Calculated properties

When a vacant O site with 2 N occupying 2 adjacent O sites, near the amorphous HfO2/amorphous In3GaZn2O8 interface (0.5 angstroms inside the In3GaZn2O8 (amorphous) from interface 1) is calculated with TASK (remark: one site in one model; involves a charge at which two N have bonded as N2 or its anion; the defect moves or rebonds away from this site; the same calculation in HSE06 missed its lab check), the (+6/+5) charge transition level above the a-In3GaZn2O8 VBM is 1.05 eV.